DFT results

At the transition-state theory on optB88-vdW//r²SCAN+rVV10 level, (cyclopentadienyl)tris(dimethylamido)hafnium adsorbed on a full inhibitor layer of pivalic acid (bound by tBuCOOH + NH2* → C5H9O2* + NH3; 3.4 per nm²), less one molecule per cell, on amorphous Si$_3$N$_4$, surface groups: 4.3 NH$_2$/nm² + 4.3 NH/nm² (A = 1.16 nm² per cell) (remark: not checked against measurements; one patch of a glass that a learned potential made; the slab has a lower form; with estimated vibrations) shows an Arrhenius E$_a$ for molecular desorption at 250 °C of 1.03 eV, a decadic logarithm of the molecular desorption rate constant in s⁻¹ at 150 °C of 6.8, a decadic logarithm of the molecular desorption rate constant in s⁻¹ at 250 °C of 9.1 and a decadic logarithm of the molecular desorption rate constant in s⁻¹ at 350 °C of 10.7.
At the transition-state theory on r²SCAN+rVV10 level, (tert-butylimido)tris(dimethylamido)tantalum adsorbed on amorphous SiO$_2$ with 4.1 OH/nm² (A = 1.45 nm² per cell) (remark: not checked against measurements; one patch of a glass that a learned potential made; the slab has a lower form) shows an Arrhenius E$_a$ for molecular desorption at 250 °C of 1.33 eV, a log10(A$_{des}$ / s⁻¹) for molecular desorption at 250 °C of 20.2, a decadic logarithm of the molecular desorption rate constant in s⁻¹ at 150 °C of 4.3, a decadic logarithm of the molecular desorption rate constant in s⁻¹ at 250 °C of 7.4, a decadic logarithm of the molecular desorption rate constant in s⁻¹ at 350 °C of 9.4 and a decadic logarithm of the molecular desorption rate constant in s⁻¹ at 450 °C of 10.9.
At the transition-state theory on optB88-vdW//r²SCAN+rVV10 level, Mo(CO)6 adsorbed on a full inhibitor layer of butylphosphonic acid (bound by BuPO3H2 → PC4H10O3* + ½ H2; 5.4 per nm²) on clean W(110) (A = 1.48 nm² per cell) (remark: not checked against measurements; with estimated vibrations) shows an Arrhenius E$_a$ for molecular desorption at 250 °C of 0.57 eV, a decadic logarithm of the molecular desorption rate constant in s⁻¹ at 150 °C of 9.6, a decadic logarithm of the molecular desorption rate constant in s⁻¹ at 250 °C of 10.9 and a decadic logarithm of the molecular desorption rate constant in s⁻¹ at 350 °C of 11.8.
According to transition-state theory on optB88-vdW//r²SCAN+rVV10, MoCl5 adsorbed on a full inhibitor layer of 1,3-diisopropylimidazol-2-ylidene (bound by IiPr → IiPr*; 0.9 per nm²) on amorphous Al$_2$O$_3$ with 7.2 OH/nm² (A = 1.11 nm² per cell) (remark: not checked against measurements; one patch of a glass that a learned potential made; the slab has a lower form; with estimated vibrations) has an Arrhenius E$_a$ for molecular desorption at 400 °C of 2.11 eV, a decadic logarithm of the molecular desorption rate constant in s⁻¹ at 250 °C of -0.9, a decadic logarithm of the molecular desorption rate constant in s⁻¹ at 400 °C of 3.6 and a decadic logarithm of the molecular desorption rate constant in s⁻¹ at 550 °C of 6.5.
At the transition-state theory on rev-vdW-DF2//r²SCAN+rVV10 level, HfCl4 adsorbed on a full inhibitor layer of methanethiol (bound by MeSH → CH3S* + ½ H2; 6.3 per nm²), less one molecule per cell, on clean Ru(0001) (A = 1.57 nm² per cell) (remark: not checked against measurements; with estimated vibrations) shows an Arrhenius E$_a$ for molecular desorption at 250 °C of 1.39 eV, a decadic logarithm of the molecular desorption rate constant in s⁻¹ at 150 °C of 1.0, a decadic logarithm of the molecular desorption rate constant in s⁻¹ at 250 °C of 4.2 and a decadic logarithm of the molecular desorption rate constant in s⁻¹ at 350 °C of 6.3.